harmonic transition-state theory on optB88-vdW//rev-vdW-DF2 predicts that the CH3* + O* → CH2* + OH* step on the (10-11) surface of Ru (remark: the same calculation in rev-vdW-DF2 missed its lab check on barriers) has a log10 of the forward reaction rate per site in s⁻¹ at unit coverages and 200 °C of -0.7, a log10 of the forward reaction rate per site in s⁻¹ at unit coverages and 300 °C of 1.7, a log10 of the forward reaction rate per site in s⁻¹ at unit coverages and 400 °C of 3.4 and a log₁₀(k_−1/s⁻¹), reverse step, per site with θ = 1 for each reacting adsorbate, T = 300 °C of 4.5.